## Me2AlCl on H-terminated Si(110) (one H per top-layer Si atom), molecular adsorption, coverage 0.80 nm⁻²
r²SCAN+rVV10 results
remark: not checked against measurements; counts from the monomer, though the vapour can be largely dimers
adsorption energy (negative if bound): -0.50 eV

## electron-impact ion-pair formation from gas-phase ZnF(OH) yielding ZnF⁺ and OH⁻
B2GP-PLYP-D3(BJ)//ωB97X-D3(BJ) results
remark: not checked against measurements
thermochemical threshold energy at 0 K: 11.80 eV